DFT results

formula, space group, case, theory, result
K2TlVSe4 (potassium thallium vanadium selenide), I-42m, +1% uniaxial strain parallel to [001], PET-OMat-S+D3(BJ) (machine-learned potential), cell volume per atom 29.5 Å3/atom
ScInZnSe3 (scandium indium zinc selenide), Cmcm, (010) in-plane biaxial strain of -1%, DFT-PBEsol, strain energy Es 1.317 meV/atom; half-trace of the in-plane stress tensor (compression negative) -0.913 GPa